DFT results

Within r²SCAN with HSE06 band edges + a polaron self-interaction correction, Au on Mg's site in MgZn7Se8 [F-43m] (an ordered alloy) (remark: spin-orbit coupling matters here, and is left out; less sure for a partly filled d or f shell; may be too deep; the host's gap may be too narrow; this method missed its lab check) is found to have a (1-/0) thermodynamic transition level above the valence band edge of 1.19 eV and a (1-/0) thermodynamic transition level below the conduction band edge of 1.31 eV.